DFT results

## Pt2CuIn (P4/mmm)
DFT-r2SCAN results
formation energy: -0.4 eV/atom

## RbTl3(CO3)Cl2 (Pm)
DFT-HSE06 results
computed energy gap: 3.7 eV

## Cu3PdNbS4 (P-43m)
DFT-PBE results
net magnetic moment μ: 0.0 μB/atom

## B27 TiSi
DFT-r2SCAN results
net magnetic moment μ: 0.0 μB/atom

## K2NaFeO3 (Cmme)
DFT-r2SCAN results
largest site-resolved magnetic moment: 3.51 μ_B
magnetization: 0.00 T
energetic preference for ferromagnetism over the lowest-lying alternative ordering: -234 meV per magnetic atom

## CaAuF5 (P-1)
DFT-HSE06 results
computed energy gap: 4.6 eV

## RaSrI4 (P21)
HSEsol results
net magnetic moment μ: 0.0 μB/atom

## ordered TlBr0.5Cl0.5 (R-3m)
an optimally tuned hybrid with spin-orbit coupling results
computed energy gap: 3.4 eV